LiVO2 (space group C2/m)
functional: r²SCAN+U
√⟨u²⟩ per Cartesian component for Li at 0 K: 0.089 Å
√⟨u²⟩ per Cartesian component for V at 0 K: 0.038 Å
√⟨u²⟩ per Cartesian component for O at 0 K: 0.053 Å

orthorhombic Hf₃B₄ (space group Immm)
functional: r²SCAN
√⟨u²⟩ per Cartesian component for Hf at 0 K: 0.025 Å
√⟨u²⟩ per Cartesian component for B at 0 K: 0.054 Å

tetragonal BaLa₂Sc₂O₇ (space group P4₂/mnm)
functional: r²SCAN
√⟨u²⟩ per Cartesian component for Ba at 0 K: 0.037 Å
√⟨u²⟩ per Cartesian component for La at 0 K: 0.033 Å
√⟨u²⟩ per Cartesian component for Sc at 0 K: 0.039 Å
√⟨u²⟩ per Cartesian component for O at 0 K: 0.061 Å

rhombohedral RbHoSe₂ (space group R-3m)
functional: r²SCAN+rVV10
√⟨u²⟩ per Cartesian component for Rb at 0 K: 0.051 Å
√⟨u²⟩ per Cartesian component for Ho at 0 K: 0.035 Å
√⟨u²⟩ per Cartesian component for Se at 0 K: 0.043 Å

orthorhombic Ba₄PdTi₂O₁₀ (space group Cmce)
functional: r²SCAN
√⟨u²⟩ per Cartesian component for Ba at 0 K: 0.038 Å
√⟨u²⟩ per Cartesian component for Pd at 0 K: 0.031 Å
√⟨u²⟩ per Cartesian component for Ti at 0 K: 0.038 Å
√⟨u²⟩ per Cartesian component for O at 0 K: 0.061 Å

monoclinic ordered Ga₀.₂₅Al₀.₇₅N (space group Cm)
functional: r²SCAN
√⟨u²⟩ per Cartesian component for Ga at 0 K: 0.034 Å
√⟨u²⟩ per Cartesian component for Al at 0 K: 0.042 Å
√⟨u²⟩ per Cartesian component for N at 0 K: 0.048 Å

C14 FeBe₂
functional: r²SCAN
√⟨u²⟩ per Cartesian component for Fe at 0 K: 0.037 Å
√⟨u²⟩ per Cartesian component for Be at 0 K: 0.061 Å

rhombohedral BaSn(BO₃)₂ (space group R-3)
functional: r²SCAN
√⟨u²⟩ per Cartesian component for Ba at 0 K: 0.039 Å
√⟨u²⟩ per Cartesian component for Sn at 0 K: 0.032 Å
√⟨u²⟩ per Cartesian component for B at 0 K: 0.053 Å
√⟨u²⟩ per Cartesian component for O at 0 K: 0.060 Å

monoclinic Ba₂Ag₂ThSe₅ (space group C2/m)
functional: r²SCAN+rVV10
√⟨u²⟩ per Cartesian component for Ag at 0 K: 0.049 Å
√⟨u²⟩ per Cartesian component for Ba at 0 K: 0.043 Å
√⟨u²⟩ per Cartesian component for Th at 0 K: 0.032 Å
√⟨u²⟩ per Cartesian component for Se at 0 K: 0.045 Å

trigonal Li₁₄P₂O₃N₆ (space group P-3)
functional: r²SCAN
√⟨u²⟩ per Cartesian component for Li at 0 K: 0.079 Å
√⟨u²⟩ per Cartesian component for P at 0 K: 0.039 Å
√⟨u²⟩ per Cartesian component for O at 0 K: 0.056 Å
√⟨u²⟩ per Cartesian component for N at 0 K: 0.053 Å